Co(PF$_{3}$)$_{2}$(a) → Co(PF$_{3}$)(a) + PF$_{3}$(a), CoSi$_{2}$(110), Co/Si termination; RPBE//rev-vdW-DF2; intrinsic activation energy of the surface step, from the adsorbed reactant: 0.47 eV
reaction HfCpNCl2* → HfCpNCl* + Cl* on Hf/N-terminated HfN(100); RPBE//rev-vdW-DF2; intrinsic activation energy of the surface step, from the adsorbed reactant: 0.08 eV
gaseous Te(NH2)(NHtBu), name: amido(tert-butylamido)tellurium; ωB97X-D3(BJ); stockholder (Hirshfeld) charge on Te: 0.21 e; Hirshfeld charge of the amido ligand: -0.11 e; Hirshfeld fragment charge, NH-t-Bu: -0.10 e
the reaction Ir(EtCp)(CO)2* → Ir(cyclo[C(CHCH3)CHCHCHCH])(CO)2* + H* on Ir(111) precovered with 5.6 NH per nm², 1.61 nm² cell; harmonic transition-state theory on rev-vdW-DF2 (remark: this method missed its lab check on clean surfaces' barriers; the layer rearranges into a higher form than its reference, and a lower one may exist; an adsorbate's ring lies on the surface, and has nearly left its metal; the layer has a lower arrangement that the search missed; the search may have missed a lower arrangement of the layer; may be too fast, as any rise to the separated fragments isn't counted); base-10 logarithm of the forward reaction rate constant in s⁻¹ at 200 °C: 6.9; base-10 logarithm of the forward reaction rate constant in s⁻¹ at 300 °C: 7.9; base-10 logarithm of the forward reaction rate constant in s⁻¹ at 400 °C: 8.7